Task: estimate the r2SCAN result for substitutional O on the Sb site at the Sb-core 90° Shockley partial in AlSb [F4̄3m] (Burgers vector 1/6⟨112⟩, line along ⟨110⟩, glide plane (111), core structure: glide set, with the double-period reconstruction, one defect per 17.5 Å of line).
Answer: d_min(O–X) in bulk, X = any neighboring atom, charge state -1 1.87 Å and q_Löwdin(O), bulk, defect charge -1 -0.82 e